We ran r2SCAN ΔSCF on r2SCAN+rVV10 geometries on a surface O atom (bonded to 2 Zn, and to Sn of the adsorbate; 0.2 Å above the adsorbate-free surface's top heavy atom) beside the adsorbed product of the step O-H* + Sn(OMe)4 → O-Sn(OMe)3* + MeOH on hydroxylated wurtzite ZnO(0001), with 5.6 bridging OH per nm² (coverage 0.92 per nm²) (remark: its lab check passed, but had no case like this; the slab has an unscreened polarization field; the slab's own field lowers the top's lines by roughly 0.2 eV against the substrate's; the product may have lower forms) and found that its O 1s core-level binding energy (CLBE, from the surface's pre-adsorption vacuum level, aligned to one measured peak) is 532.75 eV, its O 1s relative binding energy (substrate line set to zero) is -0.53 eV and its initial-state contribution to the substrate-referenced oxygen 1s binding-energy shift is -0.59 eV.
When the ligand transfer F* + SiF2Cl2 → Cl* + SiF3Cl, which hands Cl to a top Li atom (originally bonded to 5 F) on LiF surface with (100) orientation (1.18 nm² surface cell) is calculated with ωB97M-V//r2SCAN+rVV10 (remark: r2SCAN+rVV10 missed its lab check on barriers; a lower path may exist), the Ea from the adsorbed state is 0.79 eV, the ΔETS (relative to the separated reactants) is 0.38 eV, the backward barrier from the adsorbed product state is 0.96 eV and the effective activation energy Ea,eff (largest uphill climb from any state to a later one, desorption included) is 0.79 eV.